crystal & method & result \\
\hline
ZrSe2 on HfSeS & r2SCAN+rVV10 with HSE06 band edges & conduction band step from HfSeS to ZrSe$_2$ -0.179 eV \\
W$_{0.5}$Mo$_{0.5}$S$_2$/ZrSeS van der Waals heterostructure & r2SCAN+rVV10 with HSE06 band edges & conduction band step from ZrSeS to W0.5Mo0.5S2 0.828 eV \\
In2Se3-tet/HfSe$_3$ van der Waals heterostructure & r2SCAN+rVV10 with HSE06 band edges & conduction band step from HfSe$_3$ to In$_2$Se$_3$-tet 0.634 eV \\
GeSe/HgI$_2$ van der Waals heterostructure & r2SCAN+rVV10 with HSE06 band edges & conduction band step from HgI$_2$ to GeSe 0.693 eV \\